Simulation summary

compound	space group	functional	V/N [Å³ per atom]
rhombohedral Cu3Mo4Te8Br3	R3	DFT-r2SCAN	25.7